formula & system & functional & result \\
\hline
the first transition state in the aqueous cleavage of the Si-Si bond of Si(OH)3-SiH2F (a cluster model of silicon) by F⁻ & 3 further explicit waters, etchant at 1 mol/L, associative path; at this point: Si-F forms & B3LYP-D4/C-PCM & Si-Si bond distance (bond to the leaving group) 2.335 angstrom; absolute value of the imaginary frequency 89 cm⁻¹; interatomic distance r(Si-F) for the developing bond 2.124 angstrom; angle of the bond being formed to the leaving-group bond 77 deg \\
second transition state in the aqueous cleavage of the Si-Si bond of SiHF2-SiH3 (a cluster model of silicon) by acid hydrolysis with H3O⁺ & 3 further explicit waters, etchant at 1 mol/L, associative path; at this point: Si-Si breaks and H transfer & B3LYP-D4/C-PCM & Si-Si bond distance (bond to the leaving group) 2.918 angstrom; absolute value of the imaginary frequency 177 cm⁻¹ \\
third transition state in the aqueous cleavage of the Si-Si bond of Si(OH)3-SiH2PH2 (a cluster model of phosphorus-doped silicon) by HF & 3 further explicit waters, etchant at 1 mol/L, associative path; at this point: H transfer & B3LYP-D4/C-PCM & Si-Si bond distance (bond to the leaving group) 4.014 angstrom; absolute value of the imaginary frequency 452 cm⁻¹ \\
second transition state in the aqueous oxidation of the Si-Si bond of Si(OH)F-Si on an edge of a ten-atom cage cut from silicon and capped with H, as on a (100) face (a cluster model of silicon) by H2SO5 & 3 further explicit waters, etchant at 1 mol/L, its parts already together, multistep oxidation; at this point: Si-O forms, Si-Si breaks, O-O breaks and H transfer & B3LYP-D4/C-PCM & Si-Si bond distance (bond to the leaving group) 2.418 angstrom; absolute value of the imaginary frequency 391 cm⁻¹ \\
the first transition state in the aqueous cleavage of the Si-Si bond of Si(OH)3-Si(OH)3 (a cluster model of silicon) by water & 3 further explicit waters, in pure water, associative path; at this point: Si-O forms and 2 H transfers & B3LYP-D4/C-PCM & Si-Si bond distance (bond to the leaving group) 2.349 angstrom; absolute value of the imaginary frequency 767 cm⁻¹; interatomic distance r(Si-O) for the developing bond 1.852 angstrom; angle of the bond being formed to the leaving-group bond 91 deg \\